Calculated properties

Cs2MnSe2 [Ibam]
functional: r2SCAN+rVV10
calculated density: 4.47 g/cc
energy relative to the most stable decomposition products: -35 meV atom⁻¹
E_coh: 3.40 eV per atom

Fe2As [No. 189]
functional: OFR2
calculated density: 8.47 g/cc
DOS at E_F: 0.53 per eV per atom

4H-ZnSe [P63mc]
functional: r2SCAN+rVV10
bulk modulus B_0: 68 GPa
expt.: ZnSe (F-43m): bulk modulus 64.57 GPa

Ag3Hg [No. 10]
functional: r2SCAN
bulk modulus B_0: 92 GPa

Cu4Te5Se (0 2 1) surface [No. 59]
functional: r2SCAN
work function Φ: 4.8 eV

Mg2MnTiN4 [No. 10]
functional: PBEsol
formation energy: -1.0 eV per atom

Li2HgGeO4 [Pmn21]
functional: HSE06
calculated band gap E_g: 2.8 eV

Ti8Ir4PtAu3Zn2 [No. 65]
functional: r2SCAN
shear modulus G: 63 GPa
Young's modulus: 169 GPa